| Crystal | Symmetry | Case | Theory | Remark | Result |
|---|---|---|---|---|---|
| rhombohedral perovskite LAO | - | diffusion of interstitial Br, path: the lowest for long-range travel, charge +1 | HSE06 | an unconfirmed saddle; not checked against measurements | E_mig 1.92 eV |
| amorphous In-Ga oxide (In:Ga = 1:5) | - | In atom (bonded to 5 O; 3.66 Å from the defect) at an O vacancy (charge +2; the missing O was bonded to 1 In and 2 Ga; nearest metals Ga at 1.9 Å, In at 2.2 Å, Ga at 2.3 Å, Ga at 3.2 Å and Ga at 3.3 Å) | HSE06 on r2SCAN geometries | such values missed their lab check, which had only other elements; a learned potential made the glass | nuclear quadrupole interaction constant C_Q(¹¹⁵In) 222 MHz |
| a Si vacancy near the interface of pseudomorphic Si on Si0.75Ge0.25(001) | - | 2.0 Å into the Si from interface 1, at a site bonded to 4 Si | HISS | one site in one model; one charge is only metastable; a nearby site is lower; a lower state of another sort isn't counted; the same calculation in HSE06 missed its lab check | thermodynamic charge transition level ε(+2/+1) referenced to the Si0.75Ge0.25 valence band maximum -0.11 eV; thermodynamic charge transition level ε(-1/-2) referenced to the Si0.75Ge0.25 valence band maximum 1.10 eV |
| layered hexagonal (held flat) GaN with As on 2.08% of the anion sites | - | stress-free, Ga48N47As cell | r2SCAN+rVV10 | - | volume/cation 22.75 Å³; axial ratio 1.445 |
| gaseous SiH(CH3)(OH)2 | - | - | ωB97X-D3(BJ) | - | magnitude of the dipole moment 0.90 D |
| amorphous InGaZnO4 with 6.9 OH per nm² | - | band of the Ga-O stretch of OH bonded to Ga (the lower in wavenumber of 2 such; one mode per cell) at the reacting site before the step O-H* + Si(OEt)4 → O-Si(OEt)3* + EtOH, 1.2 nm² cell | PBEsol | such values missed their lab check in r2SCAN+rVV10; one small patch, and a learned potential made the glass | ν̃_harm 607 cm-1 |
| antiparallel bilayer of CdI2-type ZnBr2 on ZrSe2 sliding from AbC AcB to AbC BaC stacking | - | site order bottom to top, uppercase = anion, coherently strained layers | LDA | not checked against measurements; rough, as the gap is nearly or fully closed; the LDA lacks long-range dispersion | Eb in AbC AcB stacking 10.14 meV/Å^2 |
| C | Fd-3m | Be on C's site, charge +1, 3 unpaired electrons, no free-carrier scattering, 1e20 defects/cm³ | r2SCAN + T-matrix and Boltzmann transport | this method missed its lab check on dopants that give free carriers; leaves out scattering by the defect's spin or reorientation | reduction in lattice thermal conductivity at 300 K 63 %; defect contribution to the thermal resistivity at 300 K 0.72 m K/kW |
| silicon-I | - | Se_Si–Al_Si complex, charge 0, spin 1/2, about C3v symmetry, nucleus: Si with 4 Si at 2.36 Å, 3.7 Å from the atom with the most spin, mean of 6 alike | DD-PBE0 on HSE06 geometries | probably depends on the cell's size; the isotropic part lacks core polarization | isotropic ²⁹Si hyperfine parameter A_iso -15.5 MHz; axial component b of the ²⁹Si hyperfine tensor (A∥ = a + 2b) -0.78 MHz |
| tungstenite (tungsten disulphide) | P63/mmc, No. 194 | H_i–V_S complex, 2H phase, experimental lattice constants, charge state -1, C_3v symmetry | PBEsol | the ground state's spin is unsure | ⟨d(H–W)⟩ over 3 W neighbors of the defect H 2.035 Å |
| amorphous phase of Ta3N5 | - | one N2 molecule | r2SCAN on r2SCAN+rVV10 geometries | not checked against measurements; a learned potential made the glass; for the intact gas, which may also react with the glass | median lowest-site insertion energy E_ins (5 cells, free-gas reference, negative = bound) 1.57 eV |
| Zn(C2H5)* + PtF6* → Zn(C2H5)F* + PtF5* on Pt(111) | - | - | harmonic transition-state theory on r2SCAN+rVV10//rev-vdW-DF2 | the same calculation in rev-vdW-DF2 missed its lab check on barriers; the path may rise further; a lower minimum lies just before the saddle; only an estimate, as no saddle converged; further bonds break past the saddle | log10 of the forward rate constant in site⁻¹ s⁻¹ at 200 °C and unit coverages 13.0; log10 of the forward rate constant in site⁻¹ s⁻¹ at 300 °C and unit coverages 13.1; log10 of the forward rate constant in site⁻¹ s⁻¹ at 400 °C and unit coverages 13.1 |
| the reaction SiH2I2* → SiHI2* + H* on Co/Si-terminated CoSi(100) precovered with 2.6 acac per nm² | - | 1.56 nm² cell, acac: acetylacetonate | r2SCAN+rVV10//rev-vdW-DF2 | the same calculation in rev-vdW-DF2 missed its lab check on clean surfaces' barriers; the slab's lower magnetic state isn't used | Ea of the reverse step, with the products adsorbed apart as the reference 0.49 eV; transition-state level on the energy profile, with the gas-phase reactant as zero -0.99 eV |
| InSb (F-43m) with Cd on 3.12% of the In sites (4.5×10²⁰ cm⁻³) | - | periodic array of neutral dopants, at the undoped r2SCAN+rVV10 lattice, no spin-orbit coupling | HSE06 on r2SCAN geometries | this method missed its lab check | ΔEBM (pristine host, rigid-band model, equal hole density) 0.402 eV; plasma effective mass of holes (undoped host, rigid bands, same carrier density) 0.370 m_0; unscreened Drude plasma frequency of the pure host with equivalent rigid-band hole doping 1.30 eV |
| a Si dangling bond (backed by two Ge and one Si) near the interface of HfO2/SiO2 on Si0.75Ge0.25(001) strained to Si | - | 0.6 Å into the Si0.75Ge0.25 from interface 4, the lower (001) face of Si0.75Ge0.25 against SiO2, total charge -1, reaction: Si-H → bare Si + H in a nearby bond | r2SCAN + transition-state theory with a kT/h prefactor | one path at one site in one model; the bonds that change differ from those named; the same calculation in HSE06 missed its lab check | base-10 logarithm of the reverse rate constant (s⁻¹) including zero-point energy at 125 °C 8.7; base-10 logarithm of the reverse rate constant (s⁻¹) including zero-point energy at 400 °C 10.6 |
| near-interface N_O in an a-SiO2/a-InGaZnO4 stack | - | 2.5 Å into the amorphous InGaZnO4 from interface 1, at a site bonded to 1 Ga + 1 In + 1 Zn, Fermi level at the VBM of amorphous InGaZnO4, against N2 molecules and O2 molecules | HISS | one site in one model; a nearby site is lower; a lower state of another sort isn't counted; includes a wider rearrangement of the stack; not converged with the cell's size; an unsure charge correction; not checked against measurements | formation energy of the defect with charge q = +4 -4.07 eV |